Calculated properties

With PBE, we obtain for Cd1 K2 O6 Se2 (R3̄m, rhombohedral) (+1% biaxial strain in the (0001) plane) (remark: without LO-TO splitting) a highest zone-center phonon of 768 cm-1.